With r2SCAN meta-GGA, we obtain for TaRhNi$_4$ (F-43m, No. 216) (under biaxial strain of +0.75% in the (001) plane) an average DOS within approximately ±0.2 eV of the Fermi level of 1.042 states/eV per atom, a strain energy per atom of 1.870 meV/atom and an average in-plane normal stress (+ tensile, − compressive) of 3.236 GPa.
With HSE06 hybrid DFT, we obtain for BaSrMg (F-43m, No. 216) (using the BaSrIn cell parameters) an average DOS within approximately ±0.2 eV of the Fermi level of 1.371 states/eV per atom and a mean Fermi velocity ⟨v$_F$⟩ of 2.990 10⁵ m/s.
With r2SCAN+rVV10, we obtain for Ta$_2$Ni (Fmmm, No. 69) an average DOS within approximately ±0.2 eV of the Fermi level of 0.843 states/eV per atom and a mean Fermi velocity ⟨v$_F$⟩ of 4.210 10⁵ m/s.
With BEEF-vdW, we obtain for Cu$_7$Ge (Fm-3m, No. 225) ([110], [001] shear strain component = +1.5%) an average DOS within approximately ±0.2 eV of the Fermi level of 0.269 states/eV per atom, a strain energy per atom of 0.646 meV/atom and a shear component of the stress tensor of 1.099 GPa.